Computed values

According to r²SCAN with HSE06 band edges, Ir on Ga's site in zinc-blende GaAs (space group F-43m) (with the pure elements as reservoirs) (remark: not checked against measurements) has a formation energy ΔEf with the Fermi level at the center of the bandgap of 2.34 eV and a favored charge state for the Fermi level at the gap center of 0.00 e. According to HSE06, Nb on Ce's site in ceria (CeO2) (space group Fm-3m) (with the pure elements as reservoirs) (remark: a hybrid suits this metal reservoir poorly; not checked against measurements) has a formation energy ΔEf with the Fermi level at the center of the bandgap of 2.12 eV, a favored charge state for the Fermi level at the gap center of 1 e and a ΔEf(q = +1) with the Fermi energy at the VBM of 0.30 eV. At the HSE06 level, a Bi dopant on a Si site in 4H-carborundum (space group No. 186) (substitution at the 2b Wyckoff site, 4-fold coordinated by carbon, mean distance 1.89 Å, chemical potentials set to those of the pure elements) (remark: a lower state may be missing; not checked against measurements) shows a formation energy ΔEf with the Fermi level at the center of the bandgap of 5.50 eV, a favored charge state for the Fermi level at the gap center of 1 e and a ΔEf(q = +1) with the Fermi energy at the VBM of 3.94 eV. At the HSE06 level, an interstitial Zn atom in cubic boron monoarsenide (chemical potentials referenced to the elemental phases) (remark: a lower state may be missing; not checked against measurements) shows a formation energy ΔEf with the Fermi level at the center of the bandgap of 5.65 eV, a favored charge state for the Fermi level at the gap center of 2 e, a ΔEf(q = +2) with the Fermi energy at the VBM of 3.82 eV, a ΔEf(q = +1) with the Fermi energy at the VBM of 4.99 eV and a ΔEf(q = 0) with the Fermi energy at the VBM of 6.58 eV. According to rev-vdW-DF2 with HSE06 band edges, a Sn dopant on an Y site in cubic yttrium sesquioxide (substitutional 8a site bonded to 6 O, mean bond length at the site 2.28 Å, atoms exchanged with the pure elemental phases) (remark: not checked against measurements) has a formation energy ΔEf with the Fermi level at the center of the bandgap of 5.34 eV and a favored charge state for the Fermi level at the gap center of 1 e. According to r²SCAN+rVV10 with HSE06 band edges, an interstitial C atom in zincblende indium monoarsenide (chemical potentials referenced to the elemental phases) (remark: a lower state may be missing; not checked against measurements) has a formation energy ΔEf with the Fermi level at the center of the bandgap of 4.70 eV and a favored charge state for the Fermi level at the gap center of 1 e. According to rev-vdW-DF2 with HSE06 band edges, an In dopant on a Mo site in 2H-molybdenum(IV) selenide (chemical potentials referenced to the elemental phases) (remark: not checked against measurements) has a formation energy ΔEf with the Fermi level at the center of the bandgap of 4.20 eV and a favored charge state for the Fermi level at the gap center of -1 e. According to HSE06, an interstitial B atom in 2H-tungsten(IV) selenide (chemical potentials referenced to the elemental phases) (remark: a lower state may be missing; not checked against measurements) has a formation energy ΔEf with the Fermi level at the center of the bandgap of 2.98 eV, a favored charge state for the Fermi level at the gap center of 0.00 e, a ΔEf(q = +1) with the Fermi energy at the VBM of 2.44 eV, a ΔEf(q = 0) with the Fermi energy at the VBM of 2.98 eV and a ΔEf(q = -1) with the Fermi energy at the VBM of 3.75 eV. At the HSE06 level, an As dopant on a Ba site in rhombohedral barium metatitanate (chemical potentials referenced to the elemental phases) (remark: not checked against measurements) shows a formation energy ΔEf with the Fermi level at the center of the bandgap of 4.64 eV, a favored charge state for the Fermi level at the gap center of 1 e, a ΔEf(q = +3) with the Fermi energy at the VBM of 1.26 eV and a ΔEf(q = +1) with the Fermi energy at the VBM of 2.50 eV. At the rev-vdW-DF2 with HSE06 band edges level, B on Si's site in Si2ON2 (space group Cmc21) (with the pure elements as reservoirs) (remark: not checked against measurements) shows a formation energy ΔEf with the Fermi level at the center of the bandgap of 1.09 eV and a favored charge state for the Fermi level at the gap center of -1 e. According to rev-vdW-DF2 with HSE06 band edges, an interstitial Mg atom in hafnium zirconate (HfZrO₄) (space group No. 2) (ordered alloy, chemical potentials referenced to the elemental phases) (remark: a lower state may be missing; not checked against measurements) has a formation energy ΔEf with the Fermi level at the center of the bandgap of -0.48 eV and a favored charge state for the Fermi level at the gap center of 2 e. According to rev-vdW-DF2 with HSE06 band edges, an interstitial Cu atom in beta-gallium sesquioxide (chemical potentials referenced to the elemental phases) (remark: a lower state may be missing; not checked against measurements) has a formation energy ΔEf with the Fermi level at the center of the bandgap of 1.74 eV and a favored charge state for the Fermi level at the gap center of 1 e. At the r²SCAN with HSE06 band edges level, a vanadium dopant on a Zr site in monoclinic zirconium(IV) oxide (chemical potentials referenced to the elemental phases) (remark: not checked against measurements) shows a formation energy ΔEf with the Fermi level at the center of the bandgap of 4.28 eV and a favored charge state for the Fermi level at the gap center of 0.00 e. According to r²SCAN with HSE06 band edges, an interstitial Ti atom in ScAl₇N₈ (space group No. 8) (ordered alloy, at the chemical-potential limit that minimizes the defect formation energy, μ_Ti = -0.99 eV referenced to the element) (remark: a lower state may be missing; the host itself is unstable; the chemical potentials are unsure; not checked against measurements) has a formation energy ΔEf with the Fermi level at the center of the bandgap of 4.71 eV. At the rev-vdW-DF2 with HSE06 band edges level, interstitial Cr in wurtzite GaN (space group P63mc) (with the pure elements as reservoirs) (remark: a lower state may be missing; an unsure finite-size correction; not checked against measurements) shows a formation energy ΔEf with the Fermi level at the center of the bandgap of 5.01 eV and a favored charge state for the Fermi level at the gap center of 3 e. At the r²SCAN with HSE06 band edges level, a C dopant on a N site in zincblende boron nitride (chemical potentials referenced to the elemental phases) (remark: not checked against measurements) shows a formation energy ΔEf with the Fermi level at the center of the bandgap of 3.21 eV and a favored charge state for the Fermi level at the gap center of -1 e.